First-principles data

Pb3 Se4 Sn2 Te1 (space group R3m, #160), (11-20) facet, t_film = 8.6 Å | HSE06 hybrid DFT | electron affinity 3.44 eV
Pd7Cu4Ga (space group P-3m1), (10-10) surface, 11.0 Å film | PET-OMAD-S (machine-learned potential) | surface energy 1.69 J/m²
C6 Ti5 Zr1 (space group P-3m1, #164), nitrogen dopant on a carbon site (site 1 of 3), 1/24 substitution | r²SCAN+rVV10 | substitution energy -2.46 eV
α-YSF (space group P4/nmm), (100) surface, 14.9 Å film | DFT (PBEsol) | surface energy 0.86 J/m²
Au1 Ga1 Sc1 (space group P31m, #157), nickel dopant on a gold site (next to 6 Ga and 3 Sc), 1/9 substitution | OFR2 (remark: doubtful: it includes the strain energy of another functional's geometry) | substitution energy -0.03 eV
As2 Nb1 (space group C2/m, #12), (100) facet, t_film = 16.3 Å | r2SCAN meta-GGA | surface energy 1.56 J/m²
O3 Pb1 Sn1 (space group C2/c, #15), sulfur dopant on an oxygen site (site 1 of 3), 1/24 substitution | r2SCAN meta-GGA | lattice constant a 10.18 Å | lattice constant b 5.762 Å | lattice constant c 10.18 Å | mean distance from the doped site to its 2 nearest neighbours 2.414 Å | change in volume per atom 2.899 %
Cu1 Y1 Zn1 (space group P-62m, #189), (10-10) facet, t_film = 6.1 Å | r2SCAN meta-GGA | mean distance to the nearest neighbour 2.637 Å | distance between the film's outermost nuclei 4.757 Å | shortest distance between two atoms 2.539 Å
Sc2Ag2SnS6 (space group C2/m), (010) surface, 11.2 Å film | DFT (PBEsol) | ionization potential 5.37 eV
B3 N2 P1 (space group I-4m2, #119), (100) facet, t_film = 5.5 Å | PET-OMAD-S (machine-learned potential) | surface energy 1.42 J/m²
Al2 Cd1 O6 Sn1 (space group P-3m1, #164), silver dopant on a cadmium site, 1/4 substitution | DFT-LDA (remark: doubtful) | net spin moment of the cell 0.202 μB | largest spin moment on one atom 0.082 μB
Ba2 Cl2 P1 Tl1 (space group P-6m2, #187), (11-20) facet, t_film = 8.9 Å | r2SCAN meta-GGA | mean distance to the nearest neighbour 3.023 Å | distance between the film's outermost nuclei 6.630 Å | shortest distance between two atoms 2.913 Å
Ge (space group R-3m, #166) | r2SCAN meta-GGA | bulk modulus 77 GPa [measured: Ge (diamond, Fd-3m): bulk modulus = 75 GPa (300 K)]
Br2 F4 Ge1 Na2 Sn1 (space group Pm, #6) | rSCAN (remark: doubtful: it includes the strain energy of another functional's geometry) | energy of mixing from NaSnF2Br and NaGeF2Br in the P21/m structure 2.695 meV/atom
Cr1 Mo3 (space group P4/mmm, #123), (110) facet, t_film = 4.3 Å | DFT (PBEsol) | work function 4.58 eV
Ga1 In2 Mg3 (space group Cmmm, #65), (010) facet, t_film = 20.4 Å | HSE06 hybrid DFT | work function 3.85 eV